{"compound": "cubic NbScPb₂O₆", "method": "DFT-PBEsol", "hole effective mass (harmonic mean over directions) [m_0]": 0.450}
{"compound": "hexagonal HfTe₂", "space_group": "P6₃mc", "method": "r2SCAN+D3(BJ)", "ρ_calc [g/cm^3]": 7.690, "average nearest-neighbor distance [angstrom]": 2.878, "length of lattice vector a [angstrom]": 3.968, "average Hf-site bond length (6 nearest neighbors) [angstrom]": 2.879}
{"compound": "Ba2PtCu", "space_group": "Amm2", "method": "DFT-r2SCAN", "ΔHf [eV atom⁻¹]": -0.47}
{"compound": "Ca2Ir4ZnGe3", "space_group": "P-4m2", "method": "TM", "DOS within ~0.2 eV of EF [states/eV per atom]": 0.350}
{"compound": "tetragonal ZnSr₄", "space_group": "I4/mmm", "method": "DFT-r2SCAN", "DOS within ~0.2 eV of EF [states/eV per atom]": 0.968}
{"compound": "HfSn2S2Se4", "space_group": "Cm", "system": "+0.8% uniaxial strain along [010]", "method": "HSE06+D3", "computed Eg^dir [eV]": 1.706, "strain energy Es [meV per atom]": 0.838, "axial stress under uniaxial loading (tensile positive) [GPa]": 0.886}
{"compound": "tetragonal ZnLi₂SiTe₄", "space_group": "I-4", "method": "PET-OMat-S+D3(BJ) (machine-learned potential)", "C44 [GPa]": 20.83, "Voigt-Reuss-Hill Poisson ratio ν_VRH": 0.329, "longitudinal acoustic velocity (polycrystalline average) [km/s]": 3.317, "transverse acoustic velocity vT in polycrystalline form [km/s]": 1.673, "elastic-constant Debye temperature TD [K]": 183.7}
{"compound": "trigonal Cu₅NiIr₄", "space_group": "P3m1", "method": "MACE-MPA-0 (machine-learned potential)", "min. optical phonon freq. at Γ (imag. as negative) [cm-1]": 28.44}
{"compound": "triclinic FeTl₂BiO₆", "space_group": "P1", "system": "120° spiral magnetic order", "method": "DFT-PBEsol", "total magnetic moment per atom [μB/atom]": 0.00}
{"compound": "trigonal Pt₂HfSSe₅", "space_group": "P3m1", "method": "r2SCAN+rVV10", "computed E_gap [eV]": 0.39}
{"compound": "CaMgPd2Si2", "space_group": "P-3m1", "system": "+1% uniaxial strain along [11-20], other dimensions held", "method": "DFT-r2SCAN", "average nearest-neighbor distance [angstrom]": 2.628, "shortest Mg–X distance (X in the first shell) [angstrom]": 2.738, "maximum distance from Mg to its first-shell neighbors [angstrom]": 2.862}
{"compound": "tetragonal Ga₄InHgSe₈", "space_group": "P-42m", "method": "WC", "DOS within ~0.4 eV of EF [states/eV per atom]": 0.259}
{"compound": "hexagonal In₃PtPd₂Ta₃", "space_group": "P-62m", "method": "DFT-r2SCAN", "DOS within ~0.2 eV of EF [states/eV per atom]": 0.622}
{"compound": "monoclinic Be₃Pb₃S₂Se₄", "space_group": "Cm", "system": "under uniaxial strain of +1.5% in the [010] direction", "method": "DFT-r2SCAN", "length of lattice vector a [angstrom]": 15.16, "b-axis lattice constant [angstrom]": 3.897, "cell parameter along the c axis [angstrom]": 10.30, "ρ_calc [g/cm^3]": 5.615, "average nearest-neighbor distance [angstrom]": 2.340, "shortest Pb–X distance (X in the first shell) [angstrom]": 2.694}
{"compound": "trigonal W₃ReS₇Te", "space_group": "P3m1", "method": "DFT (LDA)", "remark": "doubtful: it includes the strain energy of another functional's geometry", "ΔHf [eV atom⁻¹]": -0.72}
{"compound": "orthorhombic Au₅Mn", "space_group": "Pmmn", "method": "DFT (LDA)", "DOS within ~0.4 eV of EF [states/eV per atom]": 0.390, "spin polarisation of the electronic states near the Fermi level [%]": -31.22, "maximum local spin moment [Bohr magnetons]": 3.814}
{"compound": "orthorhombic CrNiNa₂F₇", "space_group": "Imma", "system": "(001)-plane biaxial strain: -1.5%, cell clamped out of plane", "method": "DFT-PBEsol", "total magnetic moment per atom [μB/atom]": 0.45}
{"compound": "orthorhombic MoHfSi", "space_group": "Pnma", "method": "SCAN", "computed E_gap [eV]": 0.00}
{"compound": "orthorhombic AlIn₂Cd₃", "space_group": "Cmmm", "method": "BEEF-vdW", "DOS within ~0.2 eV of EF [states/eV per atom]": 0.408}
{"compound": "GeS2", "space_group": "P42/nmc", "method": "PBEsol+D3(BJ)", "remark": "doubtful: it relaxed to a cell whose proportions differ from the given one's by over 8%", "me* [m_0]": 0.20}
{"compound": "rhombohedral Rh₃PtCo₄", "space_group": "R3m", "system": "at 10 GPa", "method": "DFT-r2SCAN", "total magnetic moment per atom [μB/atom]": 1.18}
{"compound": "triclinic Cu₂C₃S₃", "space_group": "P-1", "method": "DFT-PBEsol", "computed E_gap [eV]": 0.00}
{"compound": "TiNb2AlC3", "space_group": "R3m", "method": "DFT-PBEsol", "atomic volume [Å^3/atom]": 11.7}
{"compound": "orthorhombic CdCu₂GeSe₂Te₂", "space_group": "Fmm2", "method": "PET-MAD-S 1.6 (machine-learned potential)", "atomic volume [Å^3/atom]": 25.9}
{"compound": "eta-Sn₄Au", "space_group": "Ccce", "system": "under uniaxial strain of +2% in the [010] direction", "method": "DFT-PBEsol", "computed E_gap [eV]": 0.00}
{"compound": "monoclinic NbLaCa₂O₆", "space_group": "C2/m", "system": "with the lattice vectors of Sr₂LaNbO₆", "method": "DFT-HSE06", "average nearest-neighbor distance [angstrom]": 2.137, "average Ca-site bond length (5 nearest neighbors) [angstrom]": 2.458}
{"compound": "tetragonal Al₇PSb₆", "space_group": "I-4m2", "method": "DFT-PBEsol", "remark": "doubtful", "mean clamped-ion dielectric constant": 11.60, "mean long-wavelength refractive index": 3.406}
{"compound": "cubic Zn₄P₆N₁₂S", "space_group": "I-43m", "system": "under uniaxial strain of -4.5% in the [111] direction", "method": "DFT-PBEsol", "atomic volume [Å^3/atom]": 11.6}
{"compound": "trigonal Al₆IrNiPt₂", "space_group": "P3m1", "method": "MACE-MPA-0 (machine-learned potential)", "bulk elastic modulus [GPa]": 155}
{"compound": "orthorhombic Hg₂Pb₂SeTe₃", "space_group": "Pmm2", "method": "PET-MAD-S 1.6 (machine-learned potential)", "min. optical phonon freq. at Γ (imag. as negative) [cm-1]": 14.01}
{"compound": "monoclinic Hf₃CaSr₂O₉", "space_group": "Pm", "method": "MACE-MPA-0 (machine-learned potential)", "min. optical phonon freq. at Γ (imag. as negative) [cm-1]": 43.22}
{"compound": "CoGa2", "space_group": "P4/mmm", "method": "DFT-PBEsol", "ΔHf [eV atom⁻¹]": -0.31}